Computed values

amorphous In-Zn oxide (In:Zn = 1:3), O atom (bonded to 1 In and 3 Zn; 2.49 Å from the defect) at an O vacancy holding one H (charge -1; as H on metal; the missing O was bonded to 2 In and 2 Zn; nearest metals Zn at 1.9 Å, In at 1.9 Å, Zn at 2.1 Å, In at 2.4 Å and Zn at 2.7 Å) by LAK on r2SCAN geometries (remark: such values missed their lab check; a learned potential made the glass; it may ionize in a larger cell; metals trap two of the electrons, and in HSE06 such forms are almost never as stable as charge +1; the sign means little, as η is near 1) → ¹⁷O QCC (C_Q) 1.13 MHz
amorphous In-Ga-Zn oxide (In:Ga:Zn = 1:1:2), O atom (bonded to 1 In and 2 Zn at 1.89 to 2.13 Å), defect-free, quenched sample 8 by r2SCAN with semicore states (remark: such values missed their lab check; a learned potential made the glass) → ¹⁷O QCC (C_Q) -2.78 MHz
amorphous ternary oxide containing indium and zinc in a mole ratio of 1 to 2, O atom (bonded to 1 In and 3 Zn; 2.74 Å from the defect) at an O vacancy holding one H (charge +1; as H on metal; the missing O was bonded to 2 In and 2 Zn; nearest metals Zn at 1.9 Å, In at 2.1 Å, In at 2.2 Å, Zn at 2.7 Å and Zn at 3.4 Å) by HSE06 on r2SCAN geometries (remark: such values missed their lab check; a learned potential made the glass; includes a lasting rearrangement of the glass; the sign means little, as η is near 1) → ¹⁷O QCC (C_Q) -1.96 MHz
amorphous In-Ga oxide (In:Ga = 3:1), O atom (bonded to 3 In and 1 Ga; 2.94 Å from the defect) at an O vacancy (charge +2; the missing O was bonded to 3 In and 1 Ga; nearest metals In at 2.1 Å, Ga at 2.4 Å, In at 2.5 Å, In at 2.7 Å and Ga at 3.3 Å) by HSE06 on r2SCAN geometries (remark: such values missed their lab check; a learned potential made the glass) → ¹⁷O QCC (C_Q) 1.99 MHz
amorphous InGaZnO_x (In/Ga/Zn molar ratio 5/1/6), O atom (bonded to 2 In and 2 Zn; 3.12 Å from the defect) at an O vacancy holding one H (charge -1; as H on metal; the missing O was bonded to 4 Zn; nearest metals Zn at 1.8 Å, Zn at 1.9 Å, Zn at 2.1 Å, Zn at 2.1 Å and Ga at 3.5 Å) by HSE06 on r2SCAN geometries (remark: such values missed their lab check; a learned potential made the glass; it may ionize in a larger cell; metals trap two of the electrons, and in HSE06 such forms are almost never as stable as charge +1) → ¹⁷O QCC (C_Q) -1.81 MHz
amorphous ternary oxide containing indium and gallium in a mole ratio of 1 to 5, O atom (bonded to 1 In and 2 Ga; 3.92 Å from the defect) at an O vacancy holding one H (charge -1; as H on metal; the missing O was bonded to 1 In and 2 Ga; nearest metals Ga at 1.3 Å, Ga at 1.8 Å, In at 2.4 Å, Ga at 3.1 Å and Ga at 3.6 Å) by HSE06 on r2SCAN geometries (remark: such values missed their lab check; a learned potential made the glass; the structure isn't a minimum in HSE06; it may ionize in a larger cell; metals trap two of the electrons, and in HSE06 such forms are almost never as stable as charge +1) → ¹⁷O QCC (C_Q) 5.40 MHz
amorphous ternary oxide containing gallium and zinc in a mole ratio of 5 to 1, O atom (bonded to 3 Ga; 3.50 Å from the defect) at an O vacancy (charge 0; the missing O was bonded to 3 Ga; nearest metals Ga at 1.5 Å, Ga at 1.7 Å, Ga at 2.9 Å, Ga at 3.0 Å and Zn at 3.5 Å) by r²SCAN (remark: such values missed their lab check; a learned potential made the glass) → ¹⁷O QCC (C_Q) 6.68 MHz, quadrupolar asymmetry parameter ηQ 0.54
amorphous ternary oxide containing indium and zinc in a mole ratio of 5 to 1, O atom (bonded to 3 In; 3.22 Å from the defect) at an O vacancy (charge +2; the missing O was bonded to 1 In and 2 Zn; nearest metals Zn at 2.0 Å, Zn at 2.1 Å, In at 2.3 Å, Zn at 3.2 Å and In at 3.6 Å) by LAK on r2SCAN geometries (remark: such values missed their lab check; a learned potential made the glass) → ¹⁷O QCC (C_Q) 2.92 MHz
amorphous In-Zn oxide (In:Zn = 1:5), O atom (bonded to 2 In and 2 Zn; 3.19 Å from the defect) at an O vacancy (charge +2; the missing O was bonded to 2 In and 2 Zn; nearest metals Zn at 2.3 Å, Zn at 2.4 Å, In at 2.4 Å, In at 2.7 Å and Zn at 2.9 Å) by LAK on r2SCAN geometries (remark: such values missed their lab check; a learned potential made the glass; the sign means little, as η is near 1) → ¹⁷O QCC (C_Q) 2.02 MHz
amorphous InGaZnO_x (In/Ga/Zn molar ratio 1/3/6), O atom (bonded to 1 In and 3 Zn; 3.65 Å from the defect) at an O vacancy with one H 2.3 Å away (charge -1; as H on metal; the missing O was bonded to 1 Ga and 3 Zn; the metals nearest to the vacant site are Ga at 1.5 Å, Zn at 1.7 Å, Zn at 1.7 Å, Zn at 2.6 Å and In at 3.4 Å) by r²SCAN (remark: such values missed their lab check; a learned potential made the glass; metals trap two of the electrons, and in HSE06 such forms are almost never as stable as charge +1) → ¹⁷O QCC (C_Q) -2.31 MHz, quadrupolar asymmetry parameter ηQ 0.06
amorphous In-Ga-Zn oxide (In:Ga:Zn = 3:2:1), O atom (bonded to 2 Ga and 1 Zn; 2.89 Å from the defect) at an O vacancy (charge 0; the missing O was bonded to 1 In and 2 Ga; nearest metals Ga at 1.5 Å, In at 1.9 Å, Ga at 2.2 Å, Ga at 3.4 Å and Ga at 3.5 Å) by HSE06 on r2SCAN geometries (remark: such values missed their lab check; a learned potential made the glass) → ¹⁷O QCC (C_Q) 5.56 MHz
amorphous In-Ga-Zn oxide (In:Ga:Zn = 10:1:1), O atom (bonded to 2 In and 1 Zn; to 3 In and 1 Zn without the defect; 2.74 Å from the defect) at an O vacancy (charge 0; the missing O was bonded to 4 In; nearest metals In at 1.4 Å, In at 2.1 Å, In at 2.2 Å, In at 2.5 Å and In at 3.8 Å) by LAK on r2SCAN geometries (remark: such values missed their lab check; a learned potential made the glass; it may ionize in a larger cell) → ¹⁷O QCC (C_Q) -3.08 MHz